We ran r²SCAN on MoS2 (P63/mmc) and found that its average electron effective mass is 0.56 m_e. Experiment gives MoS2 (P63/mmc) an electron mass of 0.85 m_e (approximate, electron-doped surface layer, density of order 1e13 cm-2, ARPES).

We ran r²SCAN on KBeB3N4 (P-6m2) and found that its magnetic moment is 0.0 Bohr magnetons per atom.

We ran r2SCAN+rVV10 on CsZrSCl7 (P1) and found that its ρ is 2.82 g/cm3, its energy above the convex hull of competing phases is 65 meV atom⁻¹ and its cohesive energy of the solid is 3.56 eV atom⁻¹.

When SrTa2Cl12 (I-42d) (no spin) is calculated with r2SCAN+rVV10, the calculated minimum direct band gap is 3.15 eV.

When MgAl2SiO6 (R3) is calculated with time-dependent LDA, the energy loss at the strongest EEL peak by time-dependent density functional theory is 24.8 eV.

We ran r²SCAN on Ag3Ir(CN)6 (P1) (spin polarisation off) and found that its formation enthalpy is 0.3 eV atom⁻¹.

We ran linear response in r2SCAN on Sr5Ga5Si3H2 (R3m) and found that its electron-phonon coupling constant λ is 0.87.

We ran PBE on CuGe2P2 (I4_1/amd) (compare: mixture) and found that its electronic band gap at the PBE level is 0.00 eV.

When BaTi2P2O (P4/mmm) is calculated with PBEsol, the magnetic moment is 0.0 Bohr magnetons per atom.

We ran r2SCAN+rVV10 on KBaInI4 (I2_12_12_1) and found that its ρ is 4.68 g/cm3, its energy above the convex hull of competing phases is 22 meV atom⁻¹ and its cohesive energy of the solid is 3.17 eV atom⁻¹.

We ran r²SCAN on HgIn2O4 (Fd-3m) and found that its ρ is 8.21 g/cm3, its energy above the convex hull of competing phases is 23 meV atom⁻¹ and its cohesive energy of the solid is 3.79 eV atom⁻¹.

We ran r²SCAN on Na2PdF4 (P21/c) and found that its optical permittivity ε_opt is 2.35.

When CsGaSe2-mC16 is calculated with G0W0 with the Bethe-Salpeter equation (from r2SCAN), the calculated G0W0+BSE optical gap is 3.57 eV, the energy of the lowest-lying direct excitonic state at the G₀W₀+BSE level is 3.60 eV and the calculated excitonic binding energy entering the optical bandgap is 0.78 eV.

When Nb4CoGe (P4/mcc) is calculated with r²SCAN, the volume is 16 Å³ per atom.

We ran r2SCAN+rVV10 on TlBaScBr6 (P-1) and found that its volume is 32 Å³ per atom.

We ran r2SCAN+rVV10, from the optical spectrum on Hg2AuSbF6 (P-31m) and found that its intraband plasma energy ħω_p is 5.35 eV.